| Formula | Case | Theory | Remark | Result |
|---|---|---|---|---|
| reaction cymene* + O* → cyclo[C(C(CH3)2)CHCHC(CH3)CHCH]* + OH* on Ru(10-11) | cymene: p-cymene | harmonic transition-state theory on rev-vdW-DF2 | this method missed its lab check on barriers; the barrier may be too low, as DFT didn't follow the whole path | common logarithm of the rate constant of the forward reaction in s⁻¹ per site, at 200 °C and unit coverages 0.4; common logarithm of the rate constant of the forward reaction in s⁻¹ per site, at 300 °C and unit coverages 2.7; common logarithm of the rate constant of the forward reaction in s⁻¹ per site, at 400 °C and unit coverages 4.2; log10 of the reverse rate coefficient in s⁻¹ per surface site at 300 °C, for unit coverages of the reacting species 2.9 |
| reaction Mo((CH3)3CN)2Cl2* + Si(CH3)3* → Mo((CH3)3CN)2Cl* + SiCl(CH3)3* on Mo(110) | - | harmonic transition-state theory on rev-vdW-DF2 | this method missed its lab check on barriers | common logarithm of the rate constant of the forward reaction in s⁻¹ per site, at 200 °C and unit coverages -7.3; common logarithm of the rate constant of the forward reaction in s⁻¹ per site, at 300 °C and unit coverages -3.5; common logarithm of the rate constant of the forward reaction in s⁻¹ per site, at 400 °C and unit coverages -0.9; log10 of the reverse rate coefficient in s⁻¹ per surface site at 300 °C, for unit coverages of the reacting species 7.8 |
| SiH3OC(CH3)(CHC(CH3)(O))* → acac* + SiH3* on Ir(211) | acac: acetylacetonate | harmonic transition-state theory on rev-vdW-DF2 | this method missed its lab check on barriers; a lower, chelated state may have been missed; the path may rise further; the barrier may be far too high, as the path may not begin at the reactant's lowest pose; it probably has a faster way to split; only an estimate, as no saddle converged; a reactant or product has no intact minimum; further bonds break past the saddle | log10(k1/s⁻¹), forward step, T = 200 °C 9.2; log10(k1/s⁻¹), forward step, T = 300 °C 9.8; log10(k1/s⁻¹), forward step, T = 400 °C 10.2 |
| reaction 2 NH* → NH2* + N* on Hf/N-terminated HfN(100) | - | harmonic transition-state theory on rev-vdW-DF2 | this method missed its lab check on barriers; the program warned about an electronic state; a lower minimum lies just before the saddle | common logarithm of the rate constant of the forward reaction in s⁻¹ per site, at 200 °C and unit coverages 5.0; common logarithm of the rate constant of the forward reaction in s⁻¹ per site, at 300 °C and unit coverages 6.1; common logarithm of the rate constant of the forward reaction in s⁻¹ per site, at 400 °C and unit coverages 6.9 |
| reaction Co(tmeda)* → Co* + tmeda* on Si-terminated CoSi2(111) precovered with 2.7 Co per nm² | 1.12 nm² cell, tmeda: tetramethylethylenediamine | harmonic transition-state theory on rev-vdW-DF2 | this method missed its lab check on clean surfaces' barriers; the barrier may be far too high, as the path may not begin at the reactant's lowest pose | log10(k1/s⁻¹), forward step, T = 200 °C 0.6; log10(k1/s⁻¹), forward step, T = 300 °C 2.9; log10(k1/s⁻¹), forward step, T = 400 °C 4.5; log10 of the reverse rate coefficient in s⁻¹ per surface site at 300 °C, for unit coverages of the reacting species 3.2 |
| *MoO2 → *MoO + *O on t-MoSi2(112) (tetragonal phase, Si-terminated) | - | harmonic transition-state theory on rev-vdW-DF2 | this method missed its lab check on barriers; a much lower path may exist | log10(k1/s⁻¹), forward step, T = 200 °C 0.2; log10(k1/s⁻¹), forward step, T = 300 °C 2.4; log10(k1/s⁻¹), forward step, T = 400 °C 3.9; log10 of the reverse rate coefficient in s⁻¹ per surface site at 300 °C, for unit coverages of the reacting species 5.2 |
| reaction Ta(Cp)* + H* → Ta* + CpH* on Al-terminated Al3Ta(110) | - | harmonic transition-state theory on optB88-vdW//rev-vdW-DF2 | the same calculation in rev-vdW-DF2 missed its lab check on barriers; only an estimate, as no saddle converged | common logarithm of the rate constant of the forward reaction in s⁻¹ per site, at 200 °C and unit coverages -16.0; common logarithm of the rate constant of the forward reaction in s⁻¹ per site, at 300 °C and unit coverages -10.6; common logarithm of the rate constant of the forward reaction in s⁻¹ per site, at 400 °C and unit coverages -6.9; log10 of the reverse rate coefficient in s⁻¹ per surface site at 300 °C, for unit coverages of the reacting species 9.2 |
| the reaction AlH3Cl* → AlH3* + Cl* on Al/Rh-terminated RhAl(110) | - | harmonic transition-state theory on RPBE//rev-vdW-DF2 | - | log10(k1/s⁻¹), forward step, T = 200 °C 6.7; log10(k1/s⁻¹), forward step, T = 300 °C 7.8; log10(k1/s⁻¹), forward step, T = 400 °C 8.6; log10 of the reverse rate coefficient in s⁻¹ per surface site at 300 °C, for unit coverages of the reacting species 10.1 |
| surface reaction C2H2(ads) → 2 CH(ads) on Rh(111) with CHC preadsorbed at a coverage of 3.0 nm⁻² | surface cell area 1.01 nm² | harmonic transition-state theory on RPBE//rev-vdW-DF2 | - | log10(k1/s⁻¹), forward step, T = 200 °C 3.6; log10(k1/s⁻¹), forward step, T = 300 °C 5.2; log10(k1/s⁻¹), forward step, T = 400 °C 6.4; log10 of the reverse rate coefficient in s⁻¹ per surface site at 300 °C, for unit coverages of the reacting species -0.3 |
| reaction ScCp3* → Sc(cyclo[CCHCHCHCH])Cp2* + H* on Al/Sc-terminated Al3Sc(111) | - | harmonic transition-state theory on optB88-vdW//rev-vdW-DF2 | the same calculation in rev-vdW-DF2 missed its lab check on barriers; a lower path, on which other bonds change too, may exist | log10(k1/s⁻¹), forward step, T = 200 °C 4.1; log10(k1/s⁻¹), forward step, T = 300 °C 5.7; log10(k1/s⁻¹), forward step, T = 400 °C 6.8; log10 of the probability of reaction per surface impingement from the gas at 300 °C -0.1 |
| surface reaction Al(CH3CH(CH2)CH3)2(acac)(ads) → Al(CH3CH(CH2)CH3)2(ads) + acac(ads) on Al/Co-terminated CoAl(110) | acac: acetylacetonate | harmonic transition-state theory on RPBE//rev-vdW-DF2 | the program warned about an electronic state; DFT didn't follow the whole path; the reactant is unbound in this method, so this means little | log10(k1/s⁻¹), forward step, T = 200 °C 1.9; log10(k1/s⁻¹), forward step, T = 300 °C 3.8; log10(k1/s⁻¹), forward step, T = 400 °C 5.2 |
| reaction SiN(C(CH3)(NCH3))(CH3)* → Me-amd* + Si* on Ni-terminated δ-Ni2Si(100) (axes b < a < c) | Me-amd: N,N'-dimethylacetamidinate | harmonic transition-state theory on rev-vdW-DF2 | this method missed its lab check on barriers; the surface itself rearranges | log10(k1/s⁻¹), forward step, T = 200 °C 6.1; log10(k1/s⁻¹), forward step, T = 300 °C 7.2; log10(k1/s⁻¹), forward step, T = 400 °C 7.9; log10 of the reverse rate coefficient in s⁻¹ per surface site at 300 °C, for unit coverages of the reacting species 9.0 |
| scission of surface-bound Ti(NH2)(HF)F2 into surface-bound Ti(NH2)F2 and HF on the N/Ti termination of TiN(100) | - | harmonic transition-state theory on optB88-vdW//rev-vdW-DF2 | the same calculation in rev-vdW-DF2 missed its lab check on barriers; freeing the products takes more than this barrier; a reactant or product has no intact minimum | log10(k1/s⁻¹), forward step, T = 200 °C 9.5; log10(k1/s⁻¹), forward step, T = 300 °C 10.1; log10(k1/s⁻¹), forward step, T = 400 °C 10.6 |
| reaction Cu(hfac)2* → Cu(hfac)* + hfac* on Al-terminated θ-CuAl2(001) | hfac: hexafluoroacetylacetonate | harmonic transition-state theory on optB88-vdW//rev-vdW-DF2 | the same calculation in rev-vdW-DF2 missed its lab check on barriers; it probably has a faster way to split | log10(k1/s⁻¹), forward step, T = 200 °C 9.2; log10(k1/s⁻¹), forward step, T = 300 °C 9.7; log10(k1/s⁻¹), forward step, T = 400 °C 10.1; log10 of the probability of reaction per surface impingement from the gas at 300 °C 0.0 |
| the reaction CN* → C* + N* on Si-terminated TaSi2(10-12) | - | harmonic transition-state theory on optB88-vdW//rev-vdW-DF2 | the same calculation in rev-vdW-DF2 missed its lab check on barriers; the surface itself rearranges | log10(k1/s⁻¹), forward step, T = 200 °C 3.6; log10(k1/s⁻¹), forward step, T = 300 °C 5.2; log10(k1/s⁻¹), forward step, T = 400 °C 6.3; log10 of the reverse rate coefficient in s⁻¹ per surface site at 300 °C, for unit coverages of the reacting species -0.3 |
| dissociation of TaCl2* into TaCl* and Cl* on N-terminated ε-TaN(10-11) | - | harmonic transition-state theory on RPBE//rev-vdW-DF2 | - | log10(k1/s⁻¹), forward step, T = 200 °C 9.8; log10(k1/s⁻¹), forward step, T = 300 °C 10.3; log10(k1/s⁻¹), forward step, T = 400 °C 10.7; log10 of the reverse rate coefficient in s⁻¹ per surface site at 300 °C, for unit coverages of the reacting species 7.3 |
| reaction Mo(N(CH3)2)* → Mo* + N(CH3)2* on Mo/N-terminated β-Mo2N(001) | - | harmonic transition-state theory on RPBE//rev-vdW-DF2 | - | log10(k1/s⁻¹), forward step, T = 200 °C 3.7; log10(k1/s⁻¹), forward step, T = 300 °C 5.3; log10(k1/s⁻¹), forward step, T = 400 °C 6.4; log10 of the reverse rate coefficient in s⁻¹ per surface site at 300 °C, for unit coverages of the reacting species 10.4 |
| *RuF5 + *AlH3 → *AlH3F + *RuF4 on Al-terminated RuAl(100) | - | harmonic transition-state theory on optB88-vdW//rev-vdW-DF2 | the same calculation in rev-vdW-DF2 missed its lab check on barriers | common logarithm of the rate constant of the forward reaction in s⁻¹ per site, at 200 °C and unit coverages 5.4; common logarithm of the rate constant of the forward reaction in s⁻¹ per site, at 300 °C and unit coverages 6.8; common logarithm of the rate constant of the forward reaction in s⁻¹ per site, at 400 °C and unit coverages 7.8; log10 of the reverse rate coefficient in s⁻¹ per surface site at 300 °C, for unit coverages of the reacting species -13.3 |
| CCO* → C2* + O* on Co(0001) | - | harmonic transition-state theory on r²SCAN+rVV10//rev-vdW-DF2 | the same calculation in rev-vdW-DF2 missed its lab check on barriers | log10(k1/s⁻¹), forward step, T = 200 °C -8.5; log10(k1/s⁻¹), forward step, T = 300 °C -4.9; log10(k1/s⁻¹), forward step, T = 400 °C -2.4; log10 of the reverse rate coefficient in s⁻¹ per surface site at 300 °C, for unit coverages of the reacting species -5.0 |
| SiH3CH3* → CH3* + SiH3* on the Si-terminated TiSi(210) surface (b < c < a) | - | harmonic transition-state theory on r²SCAN+rVV10//rev-vdW-DF2 | the same calculation in rev-vdW-DF2 missed its lab check on barriers | log10(k1/s⁻¹), forward step, T = 200 °C 0.1; log10(k1/s⁻¹), forward step, T = 300 °C 2.3; log10(k1/s⁻¹), forward step, T = 400 °C 3.8; log10 of the reverse rate coefficient in s⁻¹ per surface site at 300 °C, for unit coverages of the reacting species 6.0; log10 of the probability of reaction per surface impingement from the gas at 300 °C -4.0 |
| the reaction CH3CH(CH3)NCHCNC(CH3)CH3* → CH3CH(CH3)NCHCNC(CH2)CH3* + H* on Si-terminated NiSi2(111) | - | harmonic transition-state theory on r²SCAN+rVV10//rev-vdW-DF2 | the same calculation in rev-vdW-DF2 missed its lab check on barriers | log10(k1/s⁻¹), forward step, T = 200 °C 6.6; log10(k1/s⁻¹), forward step, T = 300 °C 7.9; log10(k1/s⁻¹), forward step, T = 400 °C 8.8; log10 of the reverse rate coefficient in s⁻¹ per surface site at 300 °C, for unit coverages of the reacting species 4.1 |
| the reaction SiH2F* → SiHF* + H* on Si-terminated C54-TiSi2(111) | - | harmonic transition-state theory on optB88-vdW//rev-vdW-DF2 | the same calculation in rev-vdW-DF2 missed its lab check on barriers | log10(k1/s⁻¹), forward step, T = 200 °C 10.6; log10(k1/s⁻¹), forward step, T = 300 °C 11.1; log10(k1/s⁻¹), forward step, T = 400 °C 11.4; log10 of the reverse rate coefficient in s⁻¹ per surface site at 300 °C, for unit coverages of the reacting species 8.3 |
| COOH* → COH* + O* on W(110) | - | harmonic transition-state theory on rev-vdW-DF2 | this method missed its lab check on barriers | log10(k1/s⁻¹), forward step, T = 200 °C 11.3; log10(k1/s⁻¹), forward step, T = 300 °C 11.6; log10(k1/s⁻¹), forward step, T = 400 °C 11.9; log10 of the reverse rate coefficient in s⁻¹ per surface site at 300 °C, for unit coverages of the reacting species -3.6 |
| splitting of chemisorbed SiHCl into adsorbed SiCl and a hydrogen adatom on Si-terminated NbSi2(10-12) | - | harmonic transition-state theory on r²SCAN+rVV10//rev-vdW-DF2 | the same calculation in rev-vdW-DF2 missed its lab check on barriers | log10(k1/s⁻¹), forward step, T = 200 °C 12.9; log10(k1/s⁻¹), forward step, T = 300 °C 13.0; log10(k1/s⁻¹), forward step, T = 400 °C 13.0; log10 of the reverse rate coefficient in s⁻¹ per surface site at 300 °C, for unit coverages of the reacting species 8.7 |
| *SiH2N(C(CH3)(NCH3))(CH3) → *SiHN(C(CH3)(NCH3))(CH3) + *H on NiSi(111) (Ni/Si-term.) | - | harmonic transition-state theory on optB88-vdW//rev-vdW-DF2 | the same calculation in rev-vdW-DF2 missed its lab check on barriers; the barrier may be too low, as DFT didn't follow the whole path | log10(k1/s⁻¹), forward step, T = 200 °C 5.9; log10(k1/s⁻¹), forward step, T = 300 °C 7.4; log10(k1/s⁻¹), forward step, T = 400 °C 8.5 |
| the reaction CH2C* → CH2* + C* on Ru/Si-terminated CsCl-type RuSi(110) | - | harmonic transition-state theory on r²SCAN+rVV10//rev-vdW-DF2 | the same calculation in rev-vdW-DF2 missed its lab check on barriers | log10(k1/s⁻¹), forward step, T = 200 °C -10.7; log10(k1/s⁻¹), forward step, T = 300 °C -6.5; log10(k1/s⁻¹), forward step, T = 400 °C -3.6; log10 of the reverse rate coefficient in s⁻¹ per surface site at 300 °C, for unit coverages of the reacting species 3.0 |
| Al(C2H5)Br* decomposition to AlBr* + C2H5* on an Al-terminated γ-TiAl(110) slab | - | harmonic transition-state theory on r²SCAN+rVV10//rev-vdW-DF2 | the same calculation in rev-vdW-DF2 missed its lab check on barriers; the slab's lower magnetic state isn't used | log10(k1/s⁻¹), forward step, T = 200 °C 8.1; log10(k1/s⁻¹), forward step, T = 300 °C 8.8; log10(k1/s⁻¹), forward step, T = 400 °C 9.2; log10 of the reverse rate coefficient in s⁻¹ per surface site at 300 °C, for unit coverages of the reacting species 11.9 |
| reaction Al(CH3CH(CH2)CH3)(dmap)* → Al(dmap)* + CH3CH(CH2)CH3* on Al/Ni-terminated NiAl(110) | dmap: 1-dimethylamino-2-propoxide | harmonic transition-state theory on r²SCAN+rVV10//rev-vdW-DF2 | the same calculation in rev-vdW-DF2 missed its lab check on barriers | log10(k1/s⁻¹), forward step, T = 200 °C 1.3; log10(k1/s⁻¹), forward step, T = 300 °C 3.3; log10(k1/s⁻¹), forward step, T = 400 °C 4.7; log10 of the reverse rate coefficient in s⁻¹ per surface site at 300 °C, for unit coverages of the reacting species 8.9 |
| the reaction NH* + O* → OH* + N* on Si-terminated PtSi(011) (axes b < a < c) | - | harmonic transition-state theory on optB88-vdW//rev-vdW-DF2 | the same calculation in rev-vdW-DF2 missed its lab check on barriers; the surface itself rearranges; the barrier may be too low, as DFT didn't follow the whole path | common logarithm of the rate constant of the forward reaction in s⁻¹ per site, at 200 °C and unit coverages 0.4; common logarithm of the rate constant of the forward reaction in s⁻¹ per site, at 300 °C and unit coverages 2.6; common logarithm of the rate constant of the forward reaction in s⁻¹ per site, at 400 °C and unit coverages 4.2; log10 of the reverse rate coefficient in s⁻¹ per surface site at 300 °C, for unit coverages of the reacting species 4.3 |
| splitting of chemisorbed SiHI into adsorbed SiI and a hydrogen adatom on Si-terminated Mo5Si3(110) | - | harmonic transition-state theory on rev-vdW-DF2 | this method missed its lab check on barriers | log10(k1/s⁻¹), forward step, T = 200 °C 7.1; log10(k1/s⁻¹), forward step, T = 300 °C 8.1; log10(k1/s⁻¹), forward step, T = 400 °C 8.7; log10 of the reverse rate coefficient in s⁻¹ per surface site at 300 °C, for unit coverages of the reacting species 5.9 |